1. cleavage of the Zr-O bond in ZrF3-OSi(OH)3 (a model cluster for Zr silicate) by aqueous HF, with 3 extra explicit water molecules and 1 M etchant, route where the new group first attaches to the metal: ωB97M-V/SMD//B3LYP-D4 (remark: this method missed its lab check; includes the metal's uptake of water; the metal may hold too few waters; forms with a further bridge, which can be much lower, were left out) Gibbs free energy of association of the separated reactants into the reactant complex at 25 °C -67.0 kJ mol⁻¹, Gibbs free energy of the first transition state (Zr-F bond formation and H transfer) relative to the separated reactants at 25 °C -36.0 kJ mol⁻¹, G(first intermediate) − G(separated reactants) at 25 °C (intermediate with the bond intact and a new non-water group on the metal) -75.9 kJ mol⁻¹, ΔG‡(TS2, H transfer) measured from the separated reactants at 25 °C -75.5 kJ mol⁻¹, Gibbs energy of the 2nd intermediate with respect to the infinitely separated reactants at 25 °C (bond retained, new group other than water coordinated to the metal) -79.8 kJ mol⁻¹, Gibbs free energy of TS3 (Zr-O bond cleavage) relative to the separated reactants at 25 °C -58.7 kJ mol⁻¹
2. ordered Mg0.5Zn0.5O (space group Pmc2_1), substitutional phosphorus impurity at the magnesium site (P_Mg), atomically ordered alloy: r²SCAN with HSE06 band edges (remark: an unsure finite-size correction; the host's gap may be too narrow) (3+/1+) CTL above the VBM 3.12 eV, (3+/1+) CTL below the CBM 0.75 eV
3. magnesia, substitutional scandium impurity at the magnesium site adjacent to a magnesium vacancy defect (Sc_Mg–v_Mg), charge +2, spin 3/2, about C2v symmetry, nucleus: O with 6 Mg at 2.08 to 2.13 Å, 2.95 Å from the atom with the most spin, mean of 4 alike: DD-PBE0 on HSE06 geometries isotropic ¹⁷O HFCC -0.49 MHz, ¹⁷O anisotropic HFCC A_aniso (A∥ = A_iso + 2A_aniso) -1.17 MHz, ¹⁷O nuclear quadrupole coupling e²Qq/h -0.50 MHz, net spin within the atom's Voronoi cell 0.018 electrons
4. c-boron arsenide, substitutional palladium impurity at the boron site (Pd_B): r²SCAN with HSE06 band edges q_max (stable charge states) 1 e, q_min (lowest stable charge state) -1 e
5. N2O* dissociation to N2* and O* on Ir(111) with 1.9 preadsorbed methylcyclopentadienyl groups per nm², slab cell with a surface area of 1.61 nm²: optB88-vdW//rev-vdW-DF2 (remark: the same calculation in rev-vdW-DF2 missed its lab check on clean surfaces' barriers) Ea from the adsorbed reactant 0.00 eV, reverse barrier height, Eb,rev, from products at infinite separation on the surface 2.05 eV, ETS relative to the gas-phase reactant -0.91 eV
6. W diffusion along the coincidence interface of Ru(0001) with Ti(0001), matched at 16:13 surface cells, rotated by 13.9°, Ti strained by 2.2% and 2.2%: RPBE (remark: the same calculation in r2SCAN missed its lab check; an idealized interface; metastable, as the host can rebuild around the defect) segregation energy referenced to the solute's lowest-energy site in bulk Ru (negative values favor segregation) -0.11 eV
7. clean anatase TiO2(101), Al atom (bonded to 2 C and Cl, and to O of the surface) of intact adsorbed AlMe2Cl, surface coverage 0.86 nm⁻²: r²SCAN+rVV10 length of the shortest aluminum–carbon bond 1.95 Å, d_max(Al–C) 1.97 Å, Al–Cl bond length 2.28 Å, adsorbate–substrate bond distance d(Al–O) 1.84 Å, vertical position with respect to the top non-H surface atom prior to adsorption 1.7 Å
8. gaseous Co(CO)(NO)(thf)⁺, doublet, cation of: carbonyl(nitrosyl)(tetrahydrofuran)cobalt: ωB97X-D3(BJ) Hirshfeld spin density on NO -0.94, Hirshfeld spin population on the tetrahydrofuran ligand 0.05
9. ordered Hf0.5Zr0.5O2 (space group Pc), substitutional carbon impurity at the oxygen site adjacent to a substitutional scandium impurity at the hafnium site (C_O–Sc_Hf), polar orthorhombic phase, Hf and Zr in alternate (001) planes, charge +2, spin 1/2, on the O site with 1 Hf and 2 Zr at a mean 2.11 Å, about C1 symmetry, nucleus: Zr with 7 O at 2.09 to 2.26 Å, 3.21 Å from the atom with the most spin: PBEsol on HSE06 geometries (remark: the isotropic part is numerically unsure by about 3 MHz; the isotropic part lacks core polarization) a_iso(⁹¹Zr) -17.5 MHz
10. otherwise unpassivated GaAs(110) surface, reaction H* + H* → H2(g) (recombinative desorption) at two bonded surface atoms (Ga-H and Sb-H), in-plane supercell area 1.35 nm²: r²SCAN+rVV10 Bader charge on the reacting Sb atom in the transition state -0.19 e, Bader charge on the reacting Ga atom in the transition state 0.75 e
11. α-cristobalite SiO2(101) with 2.4 OSiMe3 and 2.4 OH per nm², C atom (in a molecule with no bond to the surface; bonded to 3 H and C; one of 4 alike) of intact adsorbed Hf(NEtMe)4, coverage 0.61 per nm²: r²SCAN ΔSCF on r²SCAN+rVV10 geometries (remark: not checked against measurements; one of several forms of this termination) C 1s photoelectron peak shift on the binding-energy scale, taking C bonded to 3 H and one C in vapor-phase TEMAH as zero -0.79 eV, initial-state contribution to the C 1s core-level shift relative to C bonded to 3 H and C in gaseous Hf(NEtMe)4 -0.05 eV, screening contribution to the C 1s CLS relative to gas-phase TEMAHf (C bonded to 3 H and C) -0.74 eV
12. Cu at the coincidence-site interface formed by Mo(110) and 3C-SiC(111) with Si termination, Γ = 1/0.84 atoms/nm², 6:5 interface supercell, twisted by 19.5°, SiC lattice strained 2.3% and 0.2%: DFT (PBEsol) (remark: the same calculation in r2SCAN missed its lab check; an idealized interface, with no sites tried inside the SiC; includes a transfer of charge that parted faces wouldn't have) effect of solute on work of separation, per solute atom, Rice-Wang (positive = cohesion-enhancing, negative = embrittling), SiC-side fracture surface carrying the solute -0.45 eV
13. clean InAs(001)-β2(2×4), reaction GaCH3(g) → GaCH3* (adsorption of a growth species), in-plane supercell area 2.96 nm²: RPBE//r²SCAN+rVV10 (remark: not checked against measurements) energy of the adsorbed system relative to the separated surface and adsorbate -1.12 eV
14. Mg3CdTe4 (space group P-43m), interstitial Ta, an ordered alloy, in the growth that favours it most, with chemical potentials relative to the elements of 0 eV for Ta: r²SCAN+rVV10 with HSE06 band edges (remark: a lower state may be missing; the defect may not keep this charge in a larger cell; an unsure finite-size correction; not checked against measurements) formation energy E_f of the defect with charge +4 for a Fermi level at the top of the valence band 0.80 eV
15. third intermediate in the aqueous cleavage of the Si-N bond of Si(CH3)(NH2)2-NHSiH3 (a cluster model of SiCN) by HF2⁻ with NH4⁺, 3 further explicit waters, etchant at 1 mol/L, its parts already together, associative path; at this point: adduct: ωB97M-V/SMD//B3LYP-D4 Wiberg bond order (WBO) of the silicon–nitrogen bond to the leaving group 0.61, net atomic charge of the silicon centre from intrinsic atomic orbitals 1.72 e, intrinsic atomic orbital (IAO) charge of the departing nitrogen -1.16 e
16. product complex of the gas-phase protolysis Rh(EtCp)(cod) + N2H4 → Rh(NH2NH)(cod) + EtCpH, singlet; EtCpH: 1-ethylcyclopentadiene, cod: 1,5-cyclooctadiene: PBE0-D3(BJ)//ωB97X-D3(BJ) (remark: not checked against measurements) enthalpy change from the free reactants at 298 K 92.8 kJ mol⁻¹
17. product complex of the gas-phase ligand exchange SiH2(CH2CH3)(N(CH3)2) + Zn(C2H5)2 → SiH(CH2CH3)2(N(CH3)2) + ZnH(C2H5), multiplicity = 1: ωB97X-D3(BJ) distance between the Zn and H atoms that become bonded in the reaction 1.57 Å, MBO of the Zn–H bond that forms in the reaction 0.97
18. gallium(III) arsenide, substitutional tellurium impurity at the arsenic site adjacent to the hydrogen interstitial (Te_As–H_i), most favourable atomic arrangement for each defect charge: hybrid DFT (HSE06) relaxation volume in charge state 0 15.1 Å³, strain derivative of the formation energy in charge state 0 under tensile biaxial strain in the (001) plane -78 meV/%, strain derivative of the defect formation energy for uniaxial stress along [110] (tensile strain positive), charge state 0, minimum over defect orientations -40 meV/%, strain sensitivity of the defect formation energy under [110] uniaxial tensile stress, signed maximum over orientations (q = 0) -37 meV/%
19. splitting of surface-bound MoO2Br2 into adsorbed MoO2Br and one bromine adatom on the silicon-terminated (110) face of Mo3Si precovered with 17.7 molybdenum atoms per square nanometer, slab cell with a surface area of 1.35 nm²: rev-vdW-DF2 (remark: this method missed its lab check on clean surfaces' barriers) ETS relative to the gas-phase reactant -7.48 eV
20. tetragonal SrTiO3 (space group I4/mcm), Cr on Ti's site, net spin 1 μB at charge +1 and 2 μB at charge 0: hybrid DFT (HSE06) (remark: the carrier changes its orbital on the way; depends on the cell's size; may include a distortion of the host itself; from an extrapolated curve; such barriers missed their lab check, and real ones can be far lower) Eb,p (classical, CC diagram, q = 0 before capture) 0.01 eV
21. hexagonal lanthanum(III) oxide (space group P-3m1), substitutional germanium impurity at the lanthanum site adjacent to a substitutional yttrium impurity at the lanthanum site (Ge_La–Y_La), charge 0, spin 1/2, about Cs symmetry, nucleus: La with 7 O at 2.38 to 2.78 Å, 3.93 Å from the atom with the most spin, mean of 2 alike: PBEsol on HSE06 geometries (remark: this charge is never the stable one; the isotropic part lacks core polarization) ¹³⁹La isotropic hyperfine coupling constant 11.0 MHz, axial component T of the ¹³⁹La A-tensor (A∥ = a_iso + 2T) 1.36 MHz
22. abstraction reaction Ru(cymene)(chd) + CH3 -> Ru(cyclo[C(CH(CH3)2)CHCHC(CH2)CHCH])(chd) + CH4 (gas phase), chd: 1,3-cyclohexadiene, cymene: p-cymene: transition-state theory with Eckart tunneling on PBE0-D3(BJ)//ωB97X-D3(BJ) (remark: not checked against measurements) base-10 logarithm of the limiting high-pressure rate constant k∞ in cm³ molecule⁻¹ s⁻¹ at 100 °C -17.3, base-10 logarithm of the limiting high-pressure rate constant k∞ in cm³ molecule⁻¹ s⁻¹ at 200 °C -16.7, base-10 logarithm of the limiting high-pressure rate constant k∞ in cm³ molecule⁻¹ s⁻¹ at 300 °C -16.2, base-10 logarithm of the limiting high-pressure rate constant k∞ in cm³ molecule⁻¹ s⁻¹ at 400 °C -15.8
23. zinc-blende AlAs (space group F-43m), interstitial H next to interstitial H, charge 0, atom: As with 4 Al at 2.46 to 2.49 Å, 2.5 Å from the defect: HSE06 ΔSCF on r²SCAN geometries (remark: such values missed their lab check; one k-point can split like atoms by about 0.3 eV) As 3d core-level binding energy shift from the defect-free crystal 0.01 eV
24. β-Ga2O3 (space group C2/m), Au on Ga's site, charge -1, spin 1/2, on the Ga site with 6 O at a mean 2.00 Å, about C1 symmetry, nucleus: O with 3 Ga at 1.85 to 2.05 Å and 1 Au at 2.25 Å, 2.25 Å from the atom with the most spin: DD-PBE0 on HSE06 geometries isotropic ¹⁷O HFCC -62.6 MHz, ¹⁷O anisotropic HFCC A_aniso (A∥ = A_iso + 2A_aniso) -15.3 MHz, ¹⁷O nuclear quadrupole coupling e²Qq/h -2.57 MHz, net spin within the atom's Voronoi cell 0.090 electrons
25. a-In-Ga-O (cation ratio In:Ga = 2:1), O atom (neighbours Ga at 1.92 Å (which has 6 O), In at 2.19 Å (5 O), In at 2.22 Å (6 O), In at 2.27 Å (6 O); 3.49 Å from the defect) at an O vacancy holding one H (charge +1; as H on metal; the missing O was bonded to 2 In and 2 Ga; nearest metals In at 1.9 Å, Ga at 2.0 Å, In at 2.1 Å, Ga at 2.9 Å and Ga at 3.6 Å): HSE06 on r²SCAN geometries (remark: such values missed their lab check; a learned potential made the glass; includes a lasting rearrangement of the glass) ¹⁷O NMR quadrupolar coupling parameter C_Q -1.40 MHz, asymmetry ηQ of the quadrupole coupling tensor 0.86
26. nickel disilicide (space group Fm-3m), vacancy-mediated platinum diffusion, Si-substitutional, in a pair with V_Si, rich limits at Δμi = 0 or zero vacancy formation energy, whichever is reached first, without other compounds: DFT (r2SCAN) (remark: this method missed its lab check; a lower, disordered structure isn't counted; may not be converged with the cell's size; an upper bound; diffusion in real samples may be far faster) Ea for diffusion, equilibrium cv, Ni-rich 2.16 eV, Ea for diffusion, equilibrium cv, Si-rich 2.32 eV
27. polar orthorhombic (Pca21) Hf0.5Zr0.5O2 with Ba on 6.25% of the cation sites and W on 6.25% of the cation sites, stress-free, one quasi-random Hf14Zr14Ba2W2O64 cell, uniform polarization reversal through the tetragonal structure: DFT-LDA (remark: not checked against measurements; the tetragonal structure is distorted) energy barrier for polarization reversal 18.3 meV per formula unit, end-point energy difference of the switching path (final minus initial) at fixed dopant arrangement -15.9 meV per formula unit, Ps along c (ΔP/2) 51.2 μC/cm²
28. amorphous SnO2, one H2O molecule: rev-vdW-DF2 on r²SCAN+rVV10 geometries (remark: not checked against measurements; a learned potential made the glass; for the intact gas, which may also react with the glass) solution energy at the most stable site (relative to the free gas, negative if bound, median of 5 cells) -0.46 eV
29. otherwise clean Si(001)-(2×1) with rebonded SB step edges, reaction Cl* + H* → HCl(g) (recombinative desorption) at the two atoms of the upper terrace's last dimer (Si-Cl and Ge-H), in-plane supercell area 4.73 nm²: r²SCAN+rVV10 (remark: this method missed its lab check on barriers; a bare dimer is flat rather than buckled in some state; a structure isn't fully relaxed; no saddle was found; other bonds change too; the steps were kept buckled, though a level form with spins is lower in some methods) reaction barrier 2.39 eV
30. gaseous Ni(NH2NH)(EtCp): r²SCAN-D4//ωB97X-D3(BJ) ΔEST (triplet minus singlet) 35.5 kJ mol⁻¹
31. Ga_As near the interface of Al2O3-capped, cation-terminated In0.5Ga0.5As(001), In0.5Ga0.5As side of interface 1 (upper cation-terminated (001) face, against Al2O3), 8.0 Å deep, coordinated by 2 Ga + 2 In: hybrid DFT (HSE06) (remark: one site in one model; this method missed its lab check) a_iso (69Ga, atom with the most spin, q = +1) -58.6 MHz
32. transition state of the gas-phase protolysis SiCl(CH3)3 + CH3C(O)OH → SiCl(CH3)2(OC(CH3)(O)) + CH4, on the singlet potential energy surface: ωB97X-D3(BJ) magnitude of the imaginary wavenumber 1121 cm⁻¹, Hirshfeld group charge Q of the atoms originating from the first reactant 0.01 e